First-principles data

Compound	Space group	Theory	Result
CeZnGe	P63/mmc	DFT (r2SCAN)	density 6.91 g/cm³
TaW5	C2/m, #12	DFT (r2SCAN)	shear modulus 143 GPa; Young's modulus 370 GPa; Poisson ratio 0.29; density 18.8 g/cm³; hydrostatic bulk modulus 300 GPa; universal anisotropy index 0.04
SrZn2Ga6	P4/mmm, #123	DFT (r2SCAN)	electrons per atom (filled shells, Zn 3d) 10; band centre from the Fermi level (filled shells, Zn 3d) -7.74 eV; electrons per atom (filled shells, Ga 4s) 1.3; band centre from the Fermi level (filled shells, Ga 4s) -5.67 eV; electrons per atom (filled shells, Ga 4p) 2.2; band centre from the Fermi level (filled shells, Ga 4p) -3.92 eV
C17H11N3O3	P21, #4	r²SCAN+rVV10	electron effective mass 11.00 electron masses
La4In5	P63/mcm, #193	DFT (r2SCAN)	reflectance (450 nm) 55 %; reflectance (550 nm) 64 %; reflectance (633 nm) 65 %; reflectance (650 nm) 65 %
Sc4Zn	I4/mmm, #139	DFT (r2SCAN)	mean Bader charge (Zn) -1.71 e
Sc6MgTe2	P-62m, #189	DFT (r2SCAN)	states at the Fermi level per eV per atom of its element (Sc 3d) 1.07; states at the Fermi level per eV per atom of its element (Te 5s) 0.004; states at the Fermi level per eV per atom of its element (Te 5p) 0.037
CaAgP	P21/m, #11	DFT (r2SCAN)	distance to the next valence band 0.52 eV